Relaxed structures from a DFT study of an O vacancy near the interface of Al2O3 on In0.5Ga0.5As(110)

They can include metastable forms and reference structures, such as a clean host or a free molecule. Learned potentials proposed many of the starting structures, and made any amorphous part.

A periodic cell (Al60As54Ga30H4In24O89), relaxed in r2SCAN:
261
Lattice="11.849 0 0 0 12.4576 0 0.4713 -0.3127 30.4117" pbc="T T T"
As 1.679 4.145 0.085
As 1.638 8.247 0.159
As 7.346 8.273 0.162
As 1.644 -0.004 0.294
As 7.817 4.151 0.417
Ga 3.114 6.217 0.459
Ga 9.068 1.904 0.639
Ga 8.881 6.461 0.633
Ga 8.93 10.03 0.709
Ga 2.786 2.114 0.82
Ga 2.751 10.312 0.782
As 7.726 12.286 0.794
H 8.535 12.298 2.074
In 0.23 4.146 2.302
In 0.284 8.235 2.414
In 6.123 4.18 2.488
As 10.443 6.216 2.52
In 6.06 8.226 2.456
In 0.175 12.371 2.478
As 10.495 2.047 2.61
As 4.459 2.135 2.602
As 4.438 6.177 2.562
As 4.408 10.273 2.588
As 10.451 10.254 2.617
In 5.846 12.414 2.689
As 1.693 4.132 4.54
As 1.735 -0.047 4.608
Ga 9.015 2.034 4.638
As 7.674 4.12 4.606
Ga 3.129 6.166 4.642
Ga 9.05 6.198 4.613
As 1.745 8.231 4.602
As 7.644 8.252 4.569
Ga 9.005 10.326 4.642
As 7.614 -0.042 4.656
Ga 3.066 2.07 4.675
Ga 3.075 10.32 4.675
In 0.133 -0.037 6.686
As 4.449 2.045 6.738
As 10.375 2.029 6.71
In 0.124 4.109 6.651
In 6.075 4.108 6.705
As 4.464 6.172 6.714
As 10.376 6.183 6.705
In 6.067 8.245 6.677
In 0.122 8.258 6.663
As 4.473 10.331 6.705
As 10.377 10.344 6.695
In 6.053 -0.031 6.767
As 1.722 -0.041 8.773
As 7.656 -0.035 8.831
Ga 3.075 2.047 8.814
Ga 9.026 2.036 8.805
As 1.7 4.112 8.762
As 7.657 4.104 8.802
Ga 3.075 6.184 8.763
Ga 9.024 6.183 8.799
As 1.711 8.264 8.752
As 7.664 8.258 8.764
Ga 3.087 10.335 8.753
Ga 9.019 10.344 8.768
As 4.458 6.174 10.809
In 6.059 8.242 10.843
As 4.483 10.332 10.782
As 10.366 10.342 10.834
In 6.041 -0.021 10.908
In 11.981 -0.038 10.864
As 4.436 2.039 10.899
As 10.372 2.038 10.892
In 6.058 4.101 10.892
In 11.986 4.1 10.882
As 10.384 6.179 10.886
In 11.98 8.268 10.855
Ga 8.921 10.363 12.847
As 1.761 -0.077 12.927
Ga 3.114 6.181 12.872
As 7.621 8.239 12.949
As 1.759 8.266 12.908
Ga 3.162 10.331 12.852
As 7.596 0 13.011
Ga 3.115 2.017 13.017
Ga 8.989 2.043 12.973
As 1.763 4.102 12.954
As 7.613 4.122 13.014
Ga 9.007 6.183 12.966
In 11.855 -0.104 14.871
As 10.264 10.3 14.862
As 4.587 10.404 14.857
As 10.454 2.057 14.988
As 4.38 6.171 14.985
As 10.436 6.187 15.018
In 6.005 8.222 15.037
In 11.956 8.342 14.956
In 6.011 4.095 15.132
In 12.042 4.112 15.05
As 4.453 2.011 15.161
In 6.237 0.008 15.306
Ga 2.617 6.472 16.701
Ga 3.056 10.352 16.738
As 1.612 -0.075 16.926
Ga 8.911 10.274 16.928
Ga 2.797 2.044 17.03
As 7.922 3.846 17.003
Ga 9.015 6.036 17.037
As 7.566 8.07 17.174
As 1.416 8.526 17.155
Ga 9.592 1.781 17.32
As 1.495 4.276 17.336
As 7.805 -0.008 17.445
H 4.038 10.512 17.972
H 7.153 3.991 18.303
O 3.572 6.628 18.35
O 10.312 9.982 18.293
O 10.811 2.822 18.478
O 3.393 1.435 18.914
O 9.961 5.541 18.912
O 10.46 0.48 19.041
Al 11.331 4.438 19.129
O 4.963 4.053 19.154
Al 10.958 11.333 19.22
Al 2.089 0.124 19.296
Al 3.767 5.267 19.418
Al 3.828 7.825 19.613
Al 7.016 8.425 19.619
O 5.129 9.004 19.583
Al 9.719 9.087 19.727
O 8.023 9.857 19.677
O 0.768 11.173 19.736
O 8.74 7.649 19.901
Al 11.165 1.81 19.975
Al 4.01 2.668 20.007
O 6.243 11.545 20.069
O 1.101 1.349 20.288
O 2.753 4.064 20.252
Al 8.991 6.026 20.317
Al 4.827 10.596 20.322
O 3.168 11.252 20.255
O 5.927 2.284 20.421
Al 6.23 4.002 20.407
O 2.261 8.335 20.386
O 0.681 5.685 20.452
Al 1.845 10.081 20.542
O 7.331 5.375 20.568
O 4.493 6.476 20.553
O 11.27 8.544 20.663
Al 6.299 0.657 20.756
O 10.944 3.59 20.773
O 10.04 10.725 20.775
Al 8.078 11.176 20.763
Al 0.732 7.374 20.96
O 8.031 0.503 21.106
O 6.665 7.932 21.393
Al 1.641 4.592 21.518
Al 5.921 6.301 21.623
O 10.665 1.162 21.695
O 3.538 2.134 21.696
Al 1.851 1.762 21.818
O 5.425 4.473 21.933
O 9.798 5.916 21.956
Al 11.14 9.904 21.99
O 5.232 0.401 22.082
O 4.95 10.173 22.104
Al 9.004 1.379 22.227
O 1.155 9.946 22.167
Al 10.202 4.183 22.272
O 7.738 10.459 22.393
Al 6.426 9.241 22.545
O 8.742 3.112 22.609
O 1.131 3.175 22.559
O 2.607 5.427 22.733
O 0.529 7.061 22.772
O 1.411 0.468 22.976
Al 4.817 1.963 23.008
Al 11.463 0.386 23.064
O 5.19 6.573 23.198
Al 10.574 7.082 23.238
O 10.405 8.835 23.228
Al 4.749 11.592 23.237
O 11.008 11.211 23.302
Al 4.306 5.011 23.353
O 8.922 0.411 23.71
Al 1.943 9.657 23.723
O 11.121 4.366 23.765
O 2.885 8.182 23.836
O 6.443 1.95 23.895
Al 1.958 6.62 23.921
Al 7.94 11.361 23.943
Al 7.594 3.278 24.102
O 4.266 3.404 24.072
O 3.177 10.903 24.146
O 4.102 0.715 24.176
O 6.105 8.739 24.182
O 6.244 11.663 24.195
Al 0.491 2.932 24.336
O 11.177 1.522 24.382
Al 4.518 7.642 24.419
Al 2.358 0.508 24.501
O 6.963 4.752 24.634
Al 10.703 10.027 24.619
O 3.576 6.023 24.924
O 0.685 9.676 24.93
O 2.075 2.186 24.975
O 8.846 10.261 24.961
Al 9.491 1.239 25.23
Al 5.988 0.646 25.276
O 8.815 2.883 25.338
Al 11.329 5.27 25.291
O 0.908 6.404 25.406
Al 3.687 2.768 25.603
O 12.15 3.799 25.89
Al 9.324 7.095 25.945
Al 6.553 8.51 25.895
O 7.706 0.448 25.965
O 7.55 7.026 26.007
Al 3.319 11.002 25.994
O 2.049 -0.226 26.072
O 4.819 8.172 26.143
Al 6.886 5.331 26.259
O 4.923 11.454 26.32
O 5.025 1.796 26.35
O 10.764 10.36 26.384
O 10.188 5.681 26.622
Al 3.791 5.6 26.651
O 3.001 3.977 26.769
O 2.516 9.686 26.841
Al 0.647 9.959 26.782
Al 8.965 10.101 26.783
O 10.072 1.386 26.88
O 7.122 9.817 26.934
O 5.398 5.448 27.041
Al 8.96 3.027 27.131
Al 1.186 6.838 27.163
O 9.449 8.365 27.204
Al 1.344 3.668 27.343
O 7.744 4.315 27.466
O 2.905 6.946 27.453
Al 3.74 8.553 27.542
O 12.136 8.287 27.579
Al 7.906 0.335 27.732
Al 5.749 10.73 27.709
O 0.935 1.962 27.844
Al 1.758 0.31 27.855
O 0.694 5.293 27.934
O 0.496 11.449 27.985
O 9.052 11.461 27.988
Al 4.968 1.223 28.097
Al 11.07 1.853 28.23
O 6.271 -0.122 28.314
O 3.395 0.58 28.254
O 8.018 1.991 28.263
O 10.386 3.515 28.251
Al 10.791 5.228 28.265
O 4.729 9.583 28.509
Al 10.619 8.251 28.57
Al 6.948 3.341 28.843
Al 10.706 11.476 28.777
O 5.425 2.594 29.033
O 10.449 6.603 29.283
O 10.682 0.71 29.496
O 10.555 9.799 29.463
H 4.665 5.917 29.73

A periodic cell (Al60As54Ga30H4In24O89, charge +2), relaxed in r2SCAN:
261
Lattice="11.849 0 0 0 12.4576 0 0.4713 -0.3127 30.4117" pbc="T T T"
As 1.559 4.114 0.064
As 1.441 8.21 0.173
As 7.396 8.201 0.182
As 1.51 12.41 0.306
Ga 2.97 6.19 0.431
As 7.734 4.103 0.489
Ga 9.056 1.897 0.669
Ga 8.92 10.063 0.743
Ga 2.655 2.058 0.802
Ga 2.6 10.273 0.797
As 7.677 12.28 0.775
Ga 8.665 6.319 0.996
H 8.44 12.308 2.086
In 0.157 4.081 2.331
In 5.957 8.181 2.44
In 5.969 4.109 2.52
As 4.319 6.138 2.522
In 0.181 8.214 2.485
In 0.085 12.324 2.524
As 4.333 2.061 2.578
As 4.296 10.216 2.566
As 10.417 2.002 2.661
As 10.398 6.153 2.652
As 10.358 10.222 2.691
In 5.751 12.356 2.659
As 1.621 4.067 4.546
As 7.552 4.054 4.615
Ga 3.044 6.108 4.638
As 1.667 8.172 4.632
As 7.528 8.188 4.571
As 1.653 12.34 4.63
Ga 2.976 1.996 4.685
Ga 8.896 1.97 4.663
Ga 8.925 6.129 4.694
Ga 2.998 10.255 4.7
Ga 8.882 10.266 4.681
As 7.494 12.352 4.651
In 11.876 4.027 6.647
As 10.277 1.948 6.71
As 4.35 1.965 6.74
In 5.968 4.027 6.724
As 4.368 6.094 6.709
As 10.286 6.106 6.735
In 5.964 8.169 6.694
In 11.871 8.19 6.678
As 4.379 10.255 6.737
As 10.271 10.266 6.71
In 11.881 12.335 6.699
In 5.952 12.35 6.779
Ga 8.93 1.942 8.803
Ga 2.963 1.953 8.806
As 1.598 4.021 8.757
As 7.569 4.011 8.798
Ga 2.971 6.095 8.754
Ga 8.924 6.093 8.808
As 1.614 8.175 8.756
As 7.569 8.169 8.77
Ga 2.984 10.245 8.79
Ga 8.918 10.255 8.781
As 1.619 12.322 8.784
As 7.561 12.332 8.835
As 4.376 6.076 10.782
In 5.966 8.149 10.847
In 11.879 8.171 10.849
As 4.386 10.229 10.83
As 10.264 10.241 10.842
As 4.339 1.93 10.872
As 10.276 1.924 10.883
In 5.949 3.988 10.864
In 11.883 3.993 10.876
As 10.288 6.076 10.875
In 5.941 12.33 10.906
In 11.885 12.308 10.879
Ga 3.038 6.08 12.834
Ga 8.816 10.264 12.847
Ga 8.883 1.91 12.945
As 1.698 3.998 12.921
Ga 8.864 6.042 12.903
As 1.681 8.155 12.887
Ga 3.087 10.215 12.923
As 1.7 12.269 12.927
As 7.467 -0.127 13.031
Ga 3.034 1.906 12.984
As 7.493 3.981 12.985
As 7.524 8.13 12.955
In 11.782 8.15 14.829
As 10.226 10.208 14.82
As 10.418 1.939 14.905
As 10.307 6.01 14.903
In 11.836 12.243 14.885
In 11.986 4 15.005
As 4.286 6.071 14.959
As 4.44 10.236 15.026
As 4.375 1.873 15.131
In 5.885 3.986 15.09
In 5.947 8.105 15.069
In 6.149 -0.133 15.361
Ga 2.511 6.313 16.663
Ga 2.725 9.915 16.76
As 7.83 3.813 16.924
Ga 8.964 5.988 16.944
Ga 8.968 10.224 16.916
Ga 2.768 1.91 17.004
As 1.586 12.182 17.003
Ga 9.428 1.809 17.142
As 1.04 8.168 17.12
As 7.58 8.036 17.175
As 1.434 4.11 17.309
As 7.819 -0.078 17.442
O 3.559 6.647 18.23
H 3.554 9.451 18.151
H 7.169 3.835 18.285
O 10.434 9.935 18.281
O 10.655 2.668 18.41
O 9.955 5.478 18.752
O 3.432 1.463 18.893
Al 11.234 4.27 18.92
O 5.016 4.106 19.092
O 10.443 0.352 19.191
Al 11.133 11.292 19.162
Al 2.171 0.157 19.315
Al 3.963 8.018 19.294
Al 3.859 5.368 19.375
Al 7.125 8.482 19.615
O 5.343 9.122 19.573
Al 9.8 9.121 19.726
O 8.146 9.907 19.679
O 0.905 11.154 19.796
O 8.86 7.67 19.866
Al 11.148 1.746 19.953
Al 4.052 2.726 19.967
O 6.383 11.618 20.101
O 2.861 4.136 20.215
Al 9.032 6.008 20.155
O 3.349 11.319 20.237
O 1.128 1.365 20.263
Al 6.273 4.07 20.344
O 2.441 8.452 20.289
O 5.96 2.352 20.431
O 0.856 5.756 20.432
O 4.627 6.651 20.365
Al 4.998 10.646 20.397
O 7.391 5.42 20.475
Al 2.056 10.161 20.59
O 10.976 3.609 20.655
Al 8.187 11.258 20.735
Al 6.392 0.737 20.773
Al 1.071 7.419 20.798
O 11.323 8.359 20.823
O 10.212 10.639 20.781
O 8.121 0.588 21.13
O 6.817 7.988 21.395
Al 1.753 4.652 21.482
Al 5.959 6.412 21.532
O 10.732 1.246 21.741
O 3.561 2.179 21.674
Al 1.862 1.821 21.792
O 9.916 5.952 21.776
O 5.476 4.598 21.859
Al 11.284 9.995 22.047
O 5.295 0.454 22.071
Al 10.328 4.238 22.201
O 1.283 9.985 22.176
O 5.088 10.21 22.158
Al 9.071 1.48 22.253
Al 10.88 7.353 22.334
O 7.867 10.53 22.383
O 1.139 3.255 22.52
O 8.839 3.222 22.608
O 0.774 7.156 22.637
Al 6.586 9.275 22.568
O 2.71 5.453 22.732
O 1.445 0.544 22.988
Al 4.876 2.025 22.973
Al 11.491 0.454 23.117
O 5.225 6.684 23.113
Al 4.411 5.09 23.314
O 10.539 8.797 23.267
O 11.077 11.251 23.332
Al 4.852 11.657 23.252
O 9.021 0.494 23.727
O 11.171 4.554 23.739
Al 2.051 9.72 23.753
O 6.529 2.049 23.856
Al 2.079 6.693 23.875
O 2.999 8.258 23.86
Al 8.043 11.434 23.93
O 4.366 3.482 24.031
Al 7.657 3.406 24.075
O 3.276 10.979 24.146
O 4.185 0.793 24.168
O 6.301 8.736 24.208
O 6.35 11.749 24.196
Al 0.569 3.01 24.319
O 11.232 1.631 24.409
Al 4.642 7.712 24.409
Al 2.437 0.608 24.479
O 7.022 4.893 24.611
Al 10.763 10.039 24.639
O 2.16 2.291 24.933
O 3.694 6.094 24.919
O 0.768 9.755 24.927
O 8.925 10.327 24.96
Al 6.066 0.736 25.274
Al 9.518 1.351 25.254
O 8.852 3.013 25.342
Al 11.45 5.332 25.289
O 0.938 6.541 25.327
Al 3.775 2.873 25.569
O 12.233 3.879 25.885
Al 6.675 8.61 25.945
O 7.791 0.563 25.969
Al 3.416 11.12 25.985
O 2.136 -0.119 26.059
O 4.934 8.247 26.134
Al 6.932 5.416 26.247
O 5.091 1.895 26.332
O 5.011 11.594 26.317
O 7.596 7.111 26.363
O 10.835 10.426 26.376
O 10.255 5.852 26.489
O 3.067 4.062 26.744
Al 3.869 5.677 26.652
O 2.607 9.805 26.823
Al 0.731 10.105 26.755
Al 9.037 10.266 26.799
O 10.109 1.527 26.902
O 7.195 9.971 26.933
Al 9.04 3.175 27.124
O 5.458 5.382 27.062
Al 1.269 6.99 27.084
Al 9.068 6.981 27.321
Al 1.441 3.744 27.353
O 2.985 7.063 27.403
O 7.938 4.589 27.51
Al 3.836 8.664 27.499
O 9.458 8.657 27.496
O 12.24 8.435 27.561
Al 7.983 0.49 27.742
Al 5.825 10.868 27.716
Al 1.831 0.413 27.834
O 0.992 2.042 27.81
O 0.808 5.433 27.87
O 0.54 11.581 27.953
O 9.15 11.618 28.005
Al 5.022 1.355 28.093
Al 11.138 1.963 28.241
O 8.023 2.184 28.2
O 10.477 3.637 28.234
Al 10.942 5.302 28.153
O 6.345 0.021 28.316
O 3.453 0.691 28.3
O 4.811 9.688 28.478
Al 10.824 8.489 28.656
Al 6.969 3.519 28.824
O 10.235 6.737 28.838
Al 10.788 11.617 28.841
O 5.453 2.763 28.978
O 10.718 0.853 29.525
O 10.693 9.978 29.596
H 4.493 5.945 29.677

A periodic cell (Al60As54Ga30H4In24O89), relaxed in r2SCAN:
261
Lattice="11.849 0 0 0 12.4576 0 0.4713 -0.3127 30.4117" pbc="T T T"
As 1.733 4.119 0.1
As 1.77 0.028 0.225
As 1.698 8.22 0.157
As 7.376 8.261 0.199
As 7.849 4.085 0.546
Ga 3.151 6.175 0.461
Ga 3.099 2.155 0.572
Ga 9.131 1.818 0.695
Ga 8.961 6.511 0.662
Ga 8.978 10.024 0.738
Ga 2.809 10.311 0.712
As 7.716 12.244 0.76
H 8.491 12.281 2.068
In 0.333 4.09 2.308
In 0.326 8.206 2.4
In 0.309 12.357 2.418
As 10.499 6.151 2.532
In 6.097 8.202 2.495
As 10.571 2.003 2.626
As 4.506 2.103 2.6
In 6.144 4.146 2.644
As 4.477 6.154 2.579
As 4.443 10.249 2.562
As 10.526 10.258 2.613
In 5.88 12.385 2.731
As 1.74 4.108 4.562
Ga 9.108 6.185 4.629
As 1.778 8.207 4.597
As 7.705 8.236 4.579
Ga 9.077 10.306 4.641
As 1.784 12.385 4.603
Ga 3.107 2.044 4.663
Ga 9.075 1.994 4.652
As 7.757 4.095 4.674
Ga 3.167 6.149 4.652
Ga 3.119 10.292 4.655
As 7.672 12.384 4.665
In 0.184 -0.063 6.682
As 4.49 2.021 6.727
As 10.427 2.002 6.717
In 0.167 4.088 6.663
In 6.11 4.085 6.738
As 4.509 6.156 6.715
As 10.428 6.167 6.715
In 0.171 8.242 6.668
In 6.116 8.228 6.681
As 4.513 10.306 6.69
As 10.426 10.323 6.701
In 6.092 -0.057 6.767
Ga 3.131 10.317 8.745
As 1.767 -0.061 8.768
As 7.693 -0.054 8.828
Ga 3.117 2.027 8.807
Ga 9.063 2.015 8.799
As 1.745 4.095 8.764
As 7.701 4.087 8.815
Ga 3.116 6.169 8.762
Ga 9.064 6.167 8.801
As 1.755 8.248 8.752
As 7.705 8.242 8.765
Ga 9.058 10.328 8.768
As 4.495 6.162 10.802
In 6.094 8.23 10.838
In 12.013 8.255 10.849
As 4.519 10.319 10.775
As 10.4 10.329 10.831
In 0.167 -0.054 10.855
In 6.074 -0.037 10.903
As 4.471 2.023 10.892
As 10.409 2.022 10.874
In 0.172 4.085 10.877
In 6.087 4.087 10.892
As 10.421 6.165 10.882
Ga 3.191 10.324 12.843
Ga 8.948 10.354 12.843
As 1.788 -0.088 12.919
Ga 9.013 2.034 12.943
As 1.8 4.091 12.94
Ga 3.144 6.173 12.859
As 7.649 8.23 12.939
As 1.792 8.258 12.896
As 7.624 -0.011 13.002
Ga 3.144 2.001 13.009
As 7.641 4.112 13.003
Ga 9.035 6.174 12.957
In 11.875 -0.11 14.86
As 10.483 2.057 14.933
In 11.984 8.339 14.94
As 10.291 10.294 14.855
As 4.607 10.4 14.852
In 12.073 4.105 15.028
As 4.401 6.167 14.97
As 10.469 6.181 14.996
In 6.026 8.219 15.023
In 6.011 4.081 15.1
As 4.469 1.99 15.154
In 6.267 -0.001 15.303
Ga 2.626 6.453 16.68
Ga 3.065 10.352 16.73
As 1.611 -0.085 16.92
Ga 8.946 10.283 16.929
Ga 2.806 2.026 17.024
As 7.924 3.872 16.957
Ga 9.055 6.045 17.016
As 7.596 8.081 17.139
As 1.434 8.512 17.141
Ga 9.562 1.852 17.232
As 1.511 4.254 17.317
As 7.843 0.008 17.434
H 4.05 10.531 17.96
H 7.175 3.968 18.268
O 3.588 6.606 18.318
O 10.325 9.98 18.304
O 10.827 2.767 18.418
O 9.988 5.522 18.84
O 3.381 1.426 18.904
O 10.394 0.44 19.141
O 4.993 4.019 19.141
Al 11.336 4.389 19.087
Al 2.077 0.113 19.297
Al 10.957 11.32 19.261
Al 3.806 5.248 19.39
O 5.141 8.998 19.539
Al 3.84 7.817 19.574
Al 7.035 8.426 19.573
Al 9.736 9.072 19.732
O 8.039 9.856 19.68
O 0.778 11.159 19.728
O 8.757 7.631 19.83
Al 11.128 1.788 19.976
Al 4.001 2.647 20.011
O 6.24 11.544 20.055
O 2.796 4.062 20.248
Al 9.009 6.005 20.25
O 3.166 11.247 20.244
O 1.067 1.332 20.275
O 2.276 8.335 20.349
Al 4.824 10.587 20.283
Al 6.244 3.981 20.411
O 0.709 5.638 20.428
O 5.893 2.265 20.476
O 7.346 5.362 20.503
O 4.522 6.47 20.506
Al 1.847 10.074 20.553
O 10.878 3.541 20.708
O 11.285 8.522 20.66
Al 6.275 0.632 20.79
O 10.05 10.686 20.811
Al 8.097 11.174 20.769
Al 0.758 7.344 20.898
O 8.012 0.495 21.116
O 6.699 7.935 21.341
Al 1.706 4.598 21.535
Al 5.942 6.312 21.577
O 3.484 2.077 21.678
O 10.651 1.184 21.771
Al 1.782 1.75 21.816
O 5.478 4.492 21.935
O 9.827 5.878 21.857
Al 11.139 9.856 22.03
O 5.186 0.36 22.1
O 4.944 10.154 22.061
Al 8.971 1.386 22.231
Al 10.162 4.148 22.217
O 1.157 9.952 22.181
O 7.731 10.472 22.401
O 1.133 3.193 22.546
Al 6.428 9.237 22.489
O 8.653 3.117 22.572
O 2.695 5.411 22.749
O 0.621 7.061 22.688
O 1.329 0.49 23.016
Al 4.756 1.931 22.988
O 5.209 6.64 23.133
Al 11.369 0.362 23.163
Al 10.652 6.989 23.198
Al 4.729 11.537 23.239
O 10.413 8.756 23.257
Al 4.428 5.022 23.401
O 10.961 11.161 23.355
O 8.892 0.427 23.719
O 11.037 4.215 23.718
Al 1.942 9.643 23.739
O 2.897 8.175 23.84
O 6.388 1.936 23.872
Al 1.996 6.615 23.871
Al 7.491 3.309 24.037
O 4.226 3.376 24.029
Al 7.921 11.36 23.966
O 6.072 8.803 24.134
O 4.051 0.729 24.217
O 3.214 10.855 24.159
O 6.21 11.652 24.217
Al 0.39 2.961 24.329
Al 4.534 7.668 24.392
Al 2.293 0.571 24.508
O 11.107 1.49 24.513
O 6.696 4.739 24.524
Al 10.658 9.932 24.65
O 3.746 6.015 24.944
O 0.681 9.678 24.948
O 2.008 2.231 25.023
O 8.813 10.261 25.008
Al 11.252 5.445 25.135
Al 5.94 0.665 25.26
Al 9.352 1.316 25.255
O 8.678 2.976 25.341
O 1.039 6.384 25.374
Al 3.678 2.77 25.575
O 12.054 3.901 25.841
Al 6.531 8.635 25.822
O 7.664 0.498 25.913
O 1.977 -0.241 26.019
O 7.433 7.126 25.955
Al 3.301 11.037 25.997
Al 6.764 5.434 26.095
O 4.821 8.241 26.123
O 5.023 1.838 26.39
O 10.712 10.105 26.444
O 4.896 11.536 26.382
O 3.012 3.972 26.739
Al 3.834 5.584 26.676
O 10.531 5.977 26.738
Al 8.925 6.716 26.813
Al 0.638 9.9 26.79
O 2.514 9.721 26.867
O 7.103 9.851 26.943
Al 8.936 10.034 26.851
O 9.766 1.438 27.004
Al 8.823 3.329 27.122
O 8.205 5.023 27.097
O 5.43 5.27 27.117
Al 1.216 6.794 27.118
Al 1.325 3.656 27.182
O 2.951 6.955 27.444
O 9.28 8.293 27.535
Al 3.749 8.584 27.536
Al 7.997 0.499 27.647
O 12.191 8.25 27.633
Al 5.779 10.769 27.727
Al 1.649 0.324 27.77
O 0.818 1.981 27.754
O 12.259 11.463 27.919
Al 4.904 1.091 28.047
O 0.856 5.233 27.979
O 9.052 11.5 27.956
O 3.291 0.573 28.143
O 7.664 2.303 28.081
Al 10.963 1.927 28.206
O 10.313 3.601 28.239
O 6.351 -0.069 28.283
Al 10.98 5.243 28.308
O 4.737 9.625 28.517
Al 10.699 8.252 28.643
Al 10.675 11.488 28.787
O 5.175 2.182 29.441
Al 6.711 2.949 29.419
O 10.539 6.573 29.373
O 10.65 0.753 29.477
O 10.6 9.824 29.506
H 4.743 5.846 29.764
